Computed values

Li2HfO3 (C2/c) was studied in r2SCAN0, where its calculated E_g equals 7.20 eV.
SrN2 (I4/mmm) was studied in HSE06, where its calculated E_g equals 0.92 eV.
Within r2SCAN+rVV10, UAsP (P4/nmm) is found to have a calculated E_g of 0.00 eV.
Within r2SCAN, SmSbO4 (P2/c) (remark: 4f levels left out) is found to have a calculated E_g of 3.13 eV.
Within r2SCAN+U, GaLa6Br7 (Fm-3m) is found to have a calculated E_g of 0.00 eV.
Within PBE, VTl3O4 (R3m) is found to have a calculated E_g of 2.78 eV.
Within r2SCAN+rVV10, CsK2P (F-43m) is found to have a calculated E_g of 1.09 eV.
tuite (Ca3P2O8) was studied in an optimally tuned hybrid, where its calculated E_g equals 9.13 eV.
Within TASK, trirutile-type TiLi2F6 is found to have a calculated E_g of 5.61 eV.
TcHgO4 (R-3) was studied in HSE06, where its calculated E_g equals 3.64 eV.
Cu3Na3As2 (R-3m) was studied in PBE, where its calculated E_g equals 0.31 eV.
BaMgCl4 (I41/a) was studied in HSE06, where its calculated E_g equals 6.77 eV.